the study of adsorption in BEEF-vdW (on RPBE's structures) predicts that the (0 0 1) face of TiWSbAs<sub>3</sub> [C2/m] (slab: large) has a spread of the adsorption energy of H over BEEF-vdW's ensemble of 0.10 eV, a spread of the adsorption energy of CO over BEEF-vdW's ensemble of 0.13 eV and a spread of the adsorption energy of H less that of CO over BEEF-vdW's ensemble of 0.14 eV. the study of adsorption in BEEF-vdW (on RPBE's structures) predicts that the (0 0 1) face of Ti<sub>2</sub>W<sub>3</sub>SbAs<sub>9</sub> [C2/m] has a spread of the adsorption energy of H over BEEF-vdW's ensemble of 0.07 eV, a spread of the adsorption energy of CO over BEEF-vdW's ensemble of 0.15 eV and a spread of the adsorption energy of H less that of CO over BEEF-vdW's ensemble of 0.09 eV. the study of adsorption in BEEF-vdW (on RPBE's structures) gives the (10-10) face of Ta<sub>3</sub>S<sub>4</sub> [P6<sub>3</sub>/m] (slab: large) a spread of the adsorption energy of H over BEEF-vdW's ensemble of 0.10 eV. the study of adsorption in BEEF-vdW (on RPBE's structures) predicts that the (0 0 1) face of Pd<sub>15</sub>PtGe<sub>5</sub>Te<sub>6</sub> [Cm] (slab: large) has a spread of the adsorption energy of H over BEEF-vdW's ensemble of 0.10 eV, a spread of the adsorption energy of S over BEEF-vdW's ensemble of 0.12 eV and a spread of the adsorption energy of H less that of S over BEEF-vdW's ensemble of 0.12 eV. the study of adsorption in BEEF-vdW (on RPBE's structures) predicts that the (0001) face of Ti<sub>2</sub>TaAu<sub>3</sub>C<sub>2</sub> [R-3m] (slab: large) has a spread of the adsorption energy of H over BEEF-vdW's ensemble of 0.16 eV, a spread of the adsorption energy of OH over BEEF-vdW's ensemble of 0.22 eV and a spread of the adsorption energy of H less that of OH over BEEF-vdW's ensemble of 0.26 eV. the study of adsorption in BEEF-vdW (on RPBE's structures) gives the (0 1 0) face of CaNi<sub>4</sub>Ga [Cmmm] (slab: large) a spread of the adsorption energy of H over BEEF-vdW's ensemble of 0.09 eV, a spread of the adsorption energy of N over BEEF-vdW's ensemble of 0.25 eV and a spread of the adsorption energy of H less that of N over BEEF-vdW's ensemble of 0.20 eV. the study of adsorption in BEEF-vdW (on RPBE's structures) gives the (0 0 1) face of ZrGa<sub>2</sub>Ge [Amm2] a spread of the adsorption energy of H over BEEF-vdW's ensemble of 0.07 eV, a spread of the adsorption energy of OH over BEEF-vdW's ensemble of 0.15 eV and a spread of the adsorption energy of H less that of OH over BEEF-vdW's ensemble of 0.11 eV. the study of adsorption in BEEF-vdW (on RPBE's structures) gives the (111) surface of MgPt3 [Pm-3m] a spread of the adsorption energy of H over BEEF-vdW's ensemble of 0.11 eV. the study of adsorption in BEEF-vdW (on RPBE's structures) predicts that the (11-20) face of Ti<sub>3</sub>S<sub>4</sub> [P6<sub>3</sub>/m] (slab: large) has a spread of the adsorption energy of H over BEEF-vdW's ensemble of 0.12 eV. the study of adsorption in BEEF-vdW (on RPBE's structures) gives the (0 0 1) face of Hf<sub>2</sub>SiAs<sub>3</sub> [P-4m2] (slab: large) a spread of the adsorption energy of H over BEEF-vdW's ensemble of 0.07 eV. the study of adsorption in BEEF-vdW (on RPBE's structures) gives the (001) surface of HfSiAs [P4/nmm] (slab: large) a spread of the adsorption energy of H over BEEF-vdW's ensemble of 0.08 eV. the study of adsorption in BEEF-vdW (on RPBE's structures) gives the (0 0 1) face of Ta<sub>3</sub>W<sub>4</sub>C<sub>3</sub> [I4/mmm] (slab: large) a spread of the adsorption energy of H over BEEF-vdW's ensemble of 0.09 eV. the study of adsorption in BEEF-vdW (on RPBE's structures) gives the (10-11) face of Ir<sub>3</sub>PtSn<sub>4</sub> [R3] a spread of the adsorption energy of H over BEEF-vdW's ensemble of 0.20 eV, a spread of the adsorption energy of S over BEEF-vdW's ensemble of 0.21 eV and a spread of the adsorption energy of H less that of S over BEEF-vdW's ensemble of 0.22 eV. the study of adsorption in BEEF-vdW (on RPBE's structures) gives the (001) surface of La3InAs3 [P4/nmm] (slab: large) a spread of the adsorption energy of H over BEEF-vdW's ensemble of 0.18 eV, a spread of the adsorption energy of CO over BEEF-vdW's ensemble of 0.15 eV and a spread of the adsorption energy of H less that of CO over BEEF-vdW's ensemble of 0.25 eV. the study of adsorption in BEEF-vdW (on RPBE's structures) predicts that the (0001) face of Cu<sub>5</sub>Si [P-62m] has a spread of the adsorption energy of H over BEEF-vdW's ensemble of 0.10 eV, a spread of the adsorption energy of O over BEEF-vdW's ensemble of 0.24 eV and a spread of the adsorption energy of H less that of O over BEEF-vdW's ensemble of 0.27 eV. the study of adsorption in BEEF-vdW (on RPBE's structures) predicts that the (0001) face of epsilon-NiIn (slab: large) has a spread of the adsorption energy of H over BEEF-vdW's ensemble of 0.09 eV, a spread of the adsorption energy of S over BEEF-vdW's ensemble of 0.22 eV and a spread of the adsorption energy of H less that of S over BEEF-vdW's ensemble of 0.17 eV. the study of adsorption in BEEF-vdW (on RPBE's structures) gives the (1 0 0) face of Hf<sub>3</sub>PdSb<sub>7</sub> [Pnma] a spread of the adsorption energy of H over BEEF-vdW's ensemble of 0.08 eV, a spread of the adsorption energy of N over BEEF-vdW's ensemble of 0.39 eV and a spread of the adsorption energy of H less that of N over BEEF-vdW's ensemble of 0.33 eV. the study of adsorption in BEEF-vdW (on RPBE's structures) predicts that the (010) surface of Co2MnGe [Cmcm] has a spread of the adsorption energy of H over BEEF-vdW's ensemble of 0.07 eV, a spread of the adsorption energy of N over BEEF-vdW's ensemble of 0.30 eV and a spread of the adsorption energy of H less that of N over BEEF-vdW's ensemble of 0.26 eV. the study of adsorption in BEEF-vdW (on RPBE's structures) predicts that the (01-11) face of Fe<sub>2</sub>Ga [P-3m1] (slab: large) has a spread of the adsorption energy of H over BEEF-vdW's ensemble of 0.06 eV, a spread of the adsorption energy of Cl over BEEF-vdW's ensemble of 0.14 eV and a spread of the adsorption energy of H less that of Cl over BEEF-vdW's ensemble of 0.14 eV. the study of adsorption in BEEF-vdW (on RPBE's structures) predicts that the (0 0 1) face of Pd<sub>3</sub>B [C2/m] (slab: large) has a spread of the adsorption energy of H over BEEF-vdW's ensemble of 0.15 eV, a spread of the adsorption energy of S over BEEF-vdW's ensemble of 0.16 eV and a spread of the adsorption energy of H less that of S over BEEF-vdW's ensemble of 0.13 eV. the study of adsorption in BEEF-vdW (on RPBE's structures) predicts that the (2 0 -1) face of WAs<sub>2</sub> [C2/m] (slab: large) has a spread of the adsorption energy of H over BEEF-vdW's ensemble of 0.05 eV, a spread of the adsorption energy of CO over BEEF-vdW's ensemble of 0.15 eV and a spread of the adsorption energy of H less that of CO over BEEF-vdW's ensemble of 0.13 eV. the study of adsorption in BEEF-vdW (on RPBE's structures) gives the (1 1 1) face of Co<sub>7</sub>Al [Fm-3m] a spread of the adsorption energy of H over BEEF-vdW's ensemble of 0.08 eV, a spread of the adsorption energy of CO over BEEF-vdW's ensemble of 0.17 eV and a spread of the adsorption energy of H less that of CO over BEEF-vdW's ensemble of 0.15 eV. the study of adsorption in BEEF-vdW (on RPBE's structures) predicts that the (2 1 0) face of LaIrSi-type BaPtAs (slab: large) has a spread of the adsorption energy of H over BEEF-vdW's ensemble of 0.11 eV, a spread of the adsorption energy of CO over BEEF-vdW's ensemble of 0.14 eV and a spread of the adsorption energy of H less that of CO over BEEF-vdW's ensemble of 0.08 eV. the study of adsorption in BEEF-vdW (on RPBE's structures) gives the (001) surface of Ta4Ir5Al [P2/m] a spread of the adsorption energy of H over BEEF-vdW's ensemble of 0.08 eV, a spread of the adsorption energy of OH over BEEF-vdW's ensemble of 0.31 eV and a spread of the adsorption energy of H less that of OH over BEEF-vdW's ensemble of 0.33 eV. the study of adsorption in BEEF-vdW (on RPBE's structures) gives the (1 1 1) face of Cu<sub>3</sub>SbTe<sub>4</sub> [P-43m] (slab: large) a spread of the adsorption energy of H over BEEF-vdW's ensemble of 0.08 eV, a spread of the adsorption energy of CO over BEEF-vdW's ensemble of 0.12 eV and a spread of the adsorption energy of H less that of CO over BEEF-vdW's ensemble of 0.13 eV. the study of adsorption in BEEF-vdW (on RPBE's structures) predicts that the (0 0 1) face of Sc<sub>10</sub>Zr<sub>5</sub>Ru<sub>10</sub>Ag<sub>9</sub>Al [I4] (slab: large) has a spread of the adsorption energy of H over BEEF-vdW's ensemble of 0.13 eV, a spread of the adsorption energy of CO over BEEF-vdW's ensemble of 0.11 eV and a spread of the adsorption energy of H less that of CO over BEEF-vdW's ensemble of 0.12 eV. the study of adsorption in BEEF-vdW (on RPBE's structures) predicts that the (1 1 2) face of TaCoNi<sub>2</sub> [I4/mmm] has a spread of the adsorption energy of H over BEEF-vdW's ensemble of 0.08 eV, a spread of the adsorption energy of N over BEEF-vdW's ensemble of 0.22 eV and a spread of the adsorption energy of H less that of N over BEEF-vdW's ensemble of 0.20 eV. the study of adsorption in BEEF-vdW (on RPBE's structures) predicts that the (10-11) face of NiCo<sub>3</sub>Sn<sub>6</sub>Te<sub>6</sub> [R-3] (slab: large) has a spread of the adsorption energy of H over BEEF-vdW's ensemble of 0.08 eV, a spread of the adsorption energy of O over BEEF-vdW's ensemble of 0.34 eV and a spread of the adsorption energy of H less that of O over BEEF-vdW's ensemble of 0.33 eV. the study of adsorption in BEEF-vdW (on RPBE's structures) predicts that the (1 0 0) face of Pt<sub>4</sub>Si<sub>3</sub>As [P2<sub>1</sub>] (slab: large) has a spread of the adsorption energy of H over BEEF-vdW's ensemble of 0.07 eV, a spread of the adsorption energy of CO over BEEF-vdW's ensemble of 0.15 eV and a spread of the adsorption energy of H less that of CO over BEEF-vdW's ensemble of 0.10 eV. the study of adsorption in BEEF-vdW (on RPBE's structures) gives the (100) surface of Ti7TaC8 [Fm-3m] a spread of the adsorption energy of H over BEEF-vdW's ensemble of 0.11 eV, a spread of the adsorption energy of OH over BEEF-vdW's ensemble of 0.31 eV and a spread of the adsorption energy of H less that of OH over BEEF-vdW's ensemble of 0.37 eV. the study of adsorption in BEEF-vdW (on RPBE's structures) predicts that the (110) surface of BaPtSn [P213] has a spread of the adsorption energy of H over BEEF-vdW's ensemble of 0.09 eV, a spread of the adsorption energy of CO over BEEF-vdW's ensemble of 0.19 eV and a spread of the adsorption energy of H less that of CO over BEEF-vdW's ensemble of 0.13 eV. the study of adsorption in BEEF-vdW (on RPBE's structures) predicts that the (0 0 1) face of TiWAs<sub>4</sub> [C2/m] (slab: large) has a spread of the adsorption energy of H over BEEF-vdW's ensemble of 0.09 eV, a spread of the adsorption energy of CO over BEEF-vdW's ensemble of 0.12 eV and a spread of the adsorption energy of H less that of CO over BEEF-vdW's ensemble of 0.13 eV.